Computed values

formula	space group	theory	result
K2Ta3WO12	R-3m	r²SCAN	mean Bader charge (K) 0.93 e; mean Bader charge (Ta) 3.07 e; mean Bader charge (W) 3.22 e; mean Bader charge (O) -1.19 e
Ca2(SO3)(SO4)	P-1	r²SCAN	mean electron mass 2.10 electron masses
V2Se3	P-1	r²SCAN	states at the Fermi level per eV per atom of its element (V 3d) 0.45; states at the Fermi level per eV per atom of its element (Se 4p) 0.10
CaMg2Al	Cmcm	r²SCAN	reflectance (450 nm) 71 %; reflectance (550 nm) 74 %; reflectance (633 nm) 71 %; reflectance (650 nm) 71 %
SrPd4SbAs2	P4/mmm	r²SCAN	plasma frequency 4.83 eV; rms Fermi velocity 6.53 ×10⁵ m/s; resistivity times mean free path 14.0 ×10⁻¹⁶ Ω m²; lowest plasma frequency 4.35 eV; highest plasma frequency 5.05 eV; resistivity times mean free path along best axis 12.8 ×10⁻¹⁶ Ω m²
C11H8Fe2O7S2	P-1	r2SCAN+rVV10	electrons per atom (filled shells, Fe 3d) 6.9; band centre from the valence band top (filled shells, Fe 3d) -1.69 eV; electrons per atom (filled shells, H 1s) 0.7; band centre from the valence band top (filled shells, H 1s) -5.21 eV; electrons per atom (filled shells, C 2p) 2.5; band centre from the valence band top (filled shells, C 2p) -5.35 eV
Y2Ru2Al	Cmce	r²SCAN	energy of formation -0.49 eV per atom
Y4NS3	I4/mmm	r²SCAN	daylight through a 10 nm film 83 %; width of hyperbolic range 0.00 eV; mean interband ε2 from 800 to 2500 nm 16
Ag4GeTe4	Cmcm	HSE	computed band gap with spin-orbit coupling 0.10 eV
Rb2KGaBr4	P2/m	r2SCAN+rVV10	nearest neighbours (Ga–Br) 3.19 Å; nearest neighbours (K–Br) 3.25 Å; nearest neighbours (Rb–Br) 3.37 Å
Ti3ZnC2 MAX phase	-	r²SCAN	states at the Fermi level per eV per atom of its element (Ti 3d) 0.51; states at the Fermi level per eV per atom of its element (Zn 3d) 0.012; states at the Fermi level per eV per atom of its element (C 2p) 0.054
Zn3SnS2F6	P-3m1	r²SCAN	field gradient Vzz (S) -3.63 ×10²¹ V/m²; field gradient's asymmetry (S) 0.00; quadrupole coupling size (S) 6.09 MHz; highest NQR line (S) 3.04 MHz; field gradient Vzz (F) 12.2 ×10²¹ V/m²; field gradient's asymmetry (F) 0.32
LiZrIrSn	F-43m	r²SCAN	distance to the next valence band 0.00 eV
Sr2CeUO6	P21/c	r2SCAN+U	distance to the next valence band of its spin 0.00 eV; distance to the valence top of the other spin 1.58 eV
TaPd6Cu	P4/mmm	r²SCAN	mean Bader charge (Ta) 1.68 e; mean Bader charge (Pd) -0.32 e; mean Bader charge (Cu) 0.24 e
RbAuPaTe3	Cmcm	r2SCAN+rVV10	mean electron mass 6.50 electron masses
Sc4SiSe3	P2/c	r²SCAN	elastic constant (C44) 64.8 GPa; elastic constant (C55) 64.7 GPa; elastic constant (C66) 53.7 GPa; elastic constant (C15) -17.1 GPa; elastic constant (C25) 14.7 GPa; elastic constant (C35) 0.0 GPa
SrCuScSeS2	Cmcm	r²SCAN	band centre from the valence band top (filled shells, S 3p) -3.16 eV
MnInF5	Immm	r2SCAN+U	field gradient Vzz (Mn) -10.2 ×10²¹ V/m²; field gradient's asymmetry (Mn) 0.67; quadrupole coupling size (Mn) 81.1 MHz; highest NQR line (Mn) 22.7 MHz; field gradient Vzz (In) 1.88 ×10²¹ V/m²; field gradient's asymmetry (In) 0.80
Ca2Pt2ZnAl	Ibam	r²SCAN	resistivity times mean free path along worst axis 50.6 ×10⁻¹⁶ Ω m²
InSnO2	R-3m	r²SCAN	bulk modulus 121 GPa
LaNiSnSi	Cmcm	r²SCAN	volume 20.8 Å³ per atom
Fr5OsO6	C2/m	r²SCAN	net moment 0.08 μB per atom
MoCr2Ga	P42/mmc	r²SCAN	colour CIELAB (L*) 78; colour CIELAB (a*) -1; colour CIELAB (b*) 1; colour CIELAB (C*) 1